DFT results

Compound; Space group; System; Method; Remark; Calculated band gap Eg [eV]
γ-Y2Si2O7; P2_1/c; -; rev-vdW-DF2; -; 4.90
PbS; -; (001) film, about 15 Å thick, with Zn for the outermost Pb; DFT-HSE06; doubtful: so small a gap may close between the k-points; 0.07